DFT results

NbWMo₂Se₈ (Imm2), Mo_{Se}⁰ center (site 4 of 4), supercell size: 24 atoms, reference: pure elements; PET-MAD-S 1.6 (machine-learned potential) (remark: doubtful: it includes the strain energy of another functional's geometry); ΔEf: 4.07 eV
ZrMoCN (P3), Mo_{Zr}⁰ center (3-fold site), supercell size: 36 atoms, reference: pure elements; MS1 (remark: doubtful: it includes the strain energy of another functional's geometry); ΔEf: 1.03 eV
VW₂CN₂ (P-6m2), N_{C}⁰ center, supercell size: 24 atoms, reference: pure elements; DFT-r2SCAN; ΔEf: 0.26 eV
RuPtZnAl (F-43m), Vac_{Al}⁰ center, supercell size: 32 atoms, reference: pure elements; r²SCAN+SOC (remark: doubtful); ΔEf: 4.21 eV
Y₄Sc₃InN₈ (P2/m), Vac_{N}⁰ center (site 2 of 4), supercell size: 32 atoms, reference: pure elements; BEEF-vdW (remark: doubtful: it includes the strain energy of another functional's geometry); ΔEf: 3.56 eV
Y₂Ni₄Ga₃Si (P-4m2), Ni_{Ga}⁰ center (4-fold site), supercell size: 30 atoms, reference: pure elements; DFT-HSE06 (remark: doubtful: it includes the strain energy of another functional's geometry); ΔEf: 1.18 eV
In₂AlAsSb₂ (Pm), In_{Al}⁰ center (next to 2 As and 2 Sb), supercell size: 24 atoms, reference: pure elements; PET-MAD-S 1.6 (machine-learned potential); ΔEf: 0.10 eV
KAl2NbO6 (C2/c), neutral O vacancy (site 2 of 3), 40-atom cell, from the pure elements; DFT-PBEsol; ΔEf: 6.30 eV
ScZr₄Ni₅Sn₅ (R3m), Vac_{Sn}⁰ center (site 3 of 5), supercell size: 45 atoms, reference: pure elements; r²SCAN+rVV10; ΔEf: 5.05 eV
Sn7SiGe8 (Cm), neutral Ge vacancy (site 8 of 8), 48-atom cell, from the pure elements; DFT-HSE06 (remark: doubtful: it includes the strain energy of another functional's geometry); ΔEf: 0.63 eV
Ag₄GeSb₃Te₈ (R-3m), Ge_{Te}⁰ center (next to 3 Ag and 3 Sb), supercell size: 32 atoms, reference: pure elements; DFT-HSE06 (remark: doubtful: it includes the strain energy of another functional's geometry); ΔEf: 1.27 eV
BaLaAl₂Ge₂ (P-3m1), Vac_{La}⁰ center, supercell size: 54 atoms, reference: pure elements; DFT-r2SCAN (remark: doubtful); ΔEf: 3.66 eV